Calculated properties

ωB97M-V//ωB97X-D3(BJ) gives the gas-phase dissociation Si(CH2SiMe3)(OMe)3 → Si(OMe)3 + CH2SiMe3 (remark: not checked against measurements) a D_0 of 4.31 eV.
B2GP-PLYP-D3(BJ)//ωB97X-D3(BJ) predicts that the gas-phase dissociation InF2Br → InFBr + F (remark: not checked against measurements) has a D_0 of 4.35 eV.
CCSD(T)//ωB97X-D3(BJ) gives the gas-phase dissociation BMe2(PH3) → BMe2 + PH3 (remark: not checked against measurements) a D_0 of 0.88 eV.
ωB97M-V//ωB97X-D3(BJ) predicts that the reaction BFBr(g) → BBr(g) + F(g) (remark: not checked against measurements) has a D_0 of 5.41 eV.
CCSD(T)//ωB97X-D3(BJ) predicts that the reaction SiHF2Br(g) → SiHF2(g) + Br(g) (remark: not checked against measurements) has a D_0 of 4.22 eV.
ωB97M-V//ωB97X-D3(BJ) predicts that the gas-phase diatomic AlBr dissociating to Al + Br (remark: not checked against measurements) has a D_0 of 4.53 eV.
r2SCAN-D4//ωB97X-D3(BJ) predicts that the gas-phase dissociation Ir(Me-amd)(CO) → Ir(Me-amd) + CO (Me-amd: N,N'-dimethylacetamidinato) (remark: not checked against measurements) has a D_0 of 3.61 eV.
ωB97M-V//ωB97X-D3(BJ) predicts that the gas-phase dissociation GaCl2(OH2) → GaCl2 + H2O (remark: not checked against measurements) has a D_0 of 0.60 eV.
CCSD(T)//ωB97X-D3(BJ) predicts that the reaction CH3CF2(g) → CH3CF(g) + F(g) (parent molecule: 1,1-difluoroethyl radical) (remark: not checked against measurements) has a D_0 of 4.59 eV.
r2SCAN-D4//ωB97X-D3(BJ) gives the gas-phase dissociation HfF4(C2H4) → HfF4 + C2H4 (remark: not checked against measurements) a D_0 of 0.36 eV.
ωB97M-V//ωB97X-D3(BJ) predicts that the reaction PFCl(g) → PCl(g) + F(g) (remark: not checked against measurements) has a D_0 of 4.93 eV.
r2SCAN-D4//ωB97X-D3(BJ) predicts that the gas-phase dissociation Ta(OMe)3 → Ta(OMe)2 + OCH3 (remark: not checked against measurements; a ground state's spin is unsure) has a D_0 of 4.59 eV.
PBE0-D3(BJ)//ωB97X-D3(BJ) predicts that the gas-phase dissociation AlH2(PH3) → AlH2 + PH3 (remark: not checked against measurements) has a D_0 of 0.68 eV.
r2SCAN-D4//ωB97X-D3(BJ) gives the gas-phase dissociation W(CO)5(OH2) → W(CO)4(OH2) + CO (remark: not checked against measurements) a D_0 of 1.86 eV.
ωB97M-V//ωB97X-D3(BJ) gives the gas-phase dissociation CdCl → Cd + Cl (remark: not checked against measurements) a D_0 of 2.00 eV.
r2SCAN-D4//ωB97X-D3(BJ) predicts that the gas-phase dissociation GaCl2(StBu) → GaCl(StBu) + Cl (remark: not checked against measurements) has a D_0 of 4.16 eV.